Within r²SCAN, an O atom (bonded to 1 In and 2 Ga at 1.89 to 2.17 Å) in melt-quenched amorphous InGaZnO4 (quench rate 3 K/ps) (sample 3, generated by quenching, no defect introduced) (remark: such values missed their lab check; a learned potential made the glass) is found to have a ¹⁷O quadrupolar coupling constant C_Q of 5.14 MHz and an EFG asymmetry parameter η of 0.48. the aqueous oxidation of the Si-Si bond of SiH3-SiH3 (a cluster model of silicon) by HO2⁻ (pathway other than the lowest located, oxidation via two or more elementary steps, 3 additional waters treated explicitly, 1 molar etchant) was studied in ωB97M-V/C-PCM//B3LYP-D4 (remark: this method missed its lab check), where its Gibbs energy of activation at 25 °C taken as the largest increase from the reactants or any preceding minimum equals 52.4 kJ/mol. breakdown of Al(CH2CHCH2)(C2H5) already adsorbed on Al/Ir-terminated IrAl(110) into Al(CH2CHCH2)* and C2H5* was studied in RPBE//rev-vdW-DF2 (remark: this method puts whole depositions too far uphill), where its ΔrE for separately adsorbed species equals 0.50 eV. one Ga atom on free-standing pristine monolayer 1T-PtSe2 (where it lands, in a periodic sheet of 48 atoms) was studied in r2SCAN+rVV10 (remark: the spin state depends on the k-mesh), where its HOMO energy relative to the vacuum level on the atom's side equals -4.51 eV and its LUMO energy referenced to vacuum at the atom-bearing face equals -4.30 eV. Within PBEsol on HSE06 geometries, a Si dangling bond (backed by three Si) (charge 0; spin moment 1 μB; 0.6 Å into the Si from the Si/SiO2 interface at the channel's lower face; nearest its centre are Si at 0.0 Å, Si at 2.3 Å and Si at 2.3 Å) in a stack of HfO2/SiO2 on Si(001) (model 2) (remark: atoms' shifts narrowly missed their lab check; one small model of the interface) is found to have a defect-induced initial-state Si 2p core-level shift for one atom 0.0 Å from the defect center of 0.24 eV, a defect-induced Si 2p XPS binding energy shift in the initial-state approximation for the one atom of the lower-valued of 2 types located 2.3 Å from the center of the defect of 0.04 eV, an initial-state Si 2p core-electron binding energy shift (ΔCEBE) induced by the defect on one atom lying 2.3 Å from its centre, the higher in value of 2 classes at that radius of 0.10 eV, a defect-induced initial-state Si 2p core-level shift for one atom 2.4 Å from the defect center of -0.01 eV, a defect-induced initial-state O 1s core-level shift for one atom 3.3 Å from the defect center of -0.01 eV and a defect-induced initial-state Si 2p core-level shift for one atom 3.4 Å from the defect center of 0.05 eV. Within LDA, wurtzite Al0.67Sc0.33N doped with 4.17% La on the cation sites (zero pressure, one Al30Sc16La2N48 SQS) (remark: not checked against measurements) is found to have a cell parameter a of 3.279 angstrom and a unit-cell edge c of 4.962 angstrom. Within ωB97M-V//PBE0-D3(BJ), the gas-phase reaction Ti(OMe)4 + H2O → Ti(OH)(OMe)3 + MeOH (remark: not checked against measurements) is found to have a ΔH_298K for the reaction of 8.9 kJ/mol, a reaction Gibbs free energy at 298 K and 1 bar of 1 kJ/mol, a reaction Gibbs free energy at 500 K and 1 bar of -6 kJ/mol and a reaction Gibbs free energy at 700 K and 1 bar of -13 kJ/mol. Within rev-vdW-DF2, F in place of one Ir atom in the top plane of the Ir(111) surface (F relaxes off the site) (remark: this method missed its lab check on pure metals) is found to have an E_f(F_Ir) vs. HF(g) − 0.5 H2(g) and solid Ir of 1.66 eV and an E_seg (vs. equivalent site 4.4 Å deep, negative when this site is preferred) of -2.90 eV. Pb substitutional at the S site of freestanding single-layer 2H-MoS2 was studied in r2SCAN+rVV10 (remark: not checked against measurements), where its formation energy when neutral (from fcc Pb and α-S) equals 2.68 eV. Within r2SCAN ΔSCF on r2SCAN+rVV10 geometries, a surface O atom (bonded to Si, and to Zr of the adsorbate; 0.5 Å below the adsorbate-free surface's top heavy atom; one of 2 alike) beside the adsorbed product of the step O-H* + O-ZrCl3* → (O)2ZrCl2* + HCl (earlier: ZrCl4 binds at O-H and loses Cl as HCl) on amorphous SiO2 with 4.1 OH per nm² (coverage 0.69 per nm²) (remark: its lab check passed, but had no case like this; one small patch, and a learned potential made the glass; the surface is metastable, as it has a lower form; the product may have lower forms) is found to have an O 1s BE (vs. E_vac of the adsorbate-free surface, one-point calibration to experiment) of 537.52 eV, a binding energy offset of the oxygen 1s photoemission peak from the substrate's own peak of -0.69 eV, an initial-state component of the O 1s binding energy shift with respect to the substrate line of -0.13 eV and a final-state relaxation term in BE(O 1s) − BE(substrate O 1s) of -0.56 eV. the aqueous equilibrium [Zr(OH)4(H2O)2] + C5H8O2 ⇌ [Zr(C5H7O2)(OH)3(H2O)] + 2 H2O (ligand, in any protonation state: acetylacetonate) was studied in DLPNO-CCSD(T)/CBS//B3LYP-D4 plus ωB97M-V/SMD solvation with no outer waters (remark: not checked against measurements, and ωB97M-V/SMD's mean absolute error on binding constants is 8.1 log units), where its logarithmic equilibrium constant log K at 25 °C equals 7.1. Si migration by the vacancy mechanism in MoSi2 in I4/mmm (self-diffusion) was studied in r²SCAN (remark: not checked against measurements; activation energies built on it missed their lab check), where its Em in the (001) plane equals 0.56 eV and its upper-bound activation energy for migration in three dimensions equals 1.32 eV.